At the r2SCAN+U level, KCu₄MgV₃O₁₃ [P2₁/m, no. 11] shows a shear modulus of 41 GPa and a Young's modulus of 107 GPa. At the r2SCAN+rVV10 level, Sr₂YNbO₆ [Fm3̄m, no. 225] shows a shear modulus of 66 GPa and a Young's modulus of 173 GPa. At the r2SCAN meta-GGA level, CaMgSn [Pnma, no. 62] shows a shear modulus of 34 GPa and a Young's modulus of 81 GPa. Experimentally, BP (F-43m) has a shear modulus of 136 GPa and a Young's modulus of 324 GPa. At the r2SCAN+rVV10 level, wurtzite BP shows a shear modulus of 175 GPa and a Young's modulus of 391 GPa. At the r2SCAN meta-GGA level, Hf₄CoN₂ [Cmcm, no. 63] shows a shear modulus of 128 GPa and a Young's modulus of 318 GPa. At the r2SCAN+D4 level, ordered Hf₀.₅Zr₀.₅S₃ [Pm, no. 6] shows a shear modulus of 25 GPa and a Young's modulus of 62 GPa. According to r2SCAN+rVV10, LaIrAs [I4₁md, no. 109] has a shear modulus of 37 GPa and a Young's modulus of 102 GPa. At the r2SCAN meta-GGA level, Ca3Rh4Sn4 [I-43m] shows a shear modulus of 26 GPa and a Young's modulus of 71 GPa. At the r2SCAN+rVV10 level, CaAu₈Bi₃ [R3m, no. 160] shows a shear modulus of 26 GPa and a Young's modulus of 73 GPa. At the r2SCAN meta-GGA level, CrGa2 [C2/c] shows a shear modulus of 54 GPa and a Young's modulus of 132 GPa. According to r2SCAN+rVV10, InSiTe3 [P-31m] has a shear modulus of 16 GPa and a Young's modulus of 40 GPa. At the r2SCAN meta-GGA level, Sc₁₂Co₆Al [Im3̄, no. 204] shows a shear modulus of 41 GPa and a Young's modulus of 104 GPa. At the r2SCAN+D4 level, Sb₃TeSe₂ [P3̄m1, no. 164] shows a shear modulus of 19 GPa and a Young's modulus of 48 GPa. At the r2SCAN meta-GGA level, BaPrBi [I4/mmm, no. 139] shows a shear modulus of 16 GPa and a Young's modulus of 41 GPa. According to r2SCAN+rVV10, K2Ga3 [I4/mmm] has a shear modulus of 22 GPa and a Young's modulus of 52 GPa. At the r2SCAN meta-GGA level, Sc4InN3 [P63/mmc] shows a shear modulus of 105 GPa and a Young's modulus of 253 GPa. At the r2SCAN meta-GGA level, Ti₅AlSb₂ [I4/mcm, no. 140] shows a shear modulus of 72 GPa and a Young's modulus of 182 GPa. According to r2SCAN meta-GGA, AgHg₂GaS₄ [I4̄2m, no. 121] has a shear modulus of 17 GPa and a Young's modulus of 46 GPa. At the r2SCAN meta-GGA level, SrSeO₄ [P2₁/c, no. 14] shows a shear modulus of 31 GPa and a Young's modulus of 79 GPa. According to r2SCAN meta-GGA, LaBi [Fm3̄m, no. 225] has a shear modulus of 30 GPa and a Young's modulus of 76 GPa. According to r2SCAN meta-GGA, Zn3BeS4 [P-43m] has a shear modulus of 42 GPa and a Young's modulus of 107 GPa. According to r2SCAN+rVV10, Sc₅Se₈ [C2/m, no. 12] has a shear modulus of 23 GPa and a Young's modulus of 60 GPa. At the r2SCAN meta-GGA level, Hf₄CuSi₃ [Pmm2, no. 25] shows a shear modulus of 94 GPa and a Young's modulus of 235 GPa. According to r2SCAN+rVV10, Pb₃MoO₆ [C2/c, no. 15] has a shear modulus of 13 GPa and a Young's modulus of 34 GPa.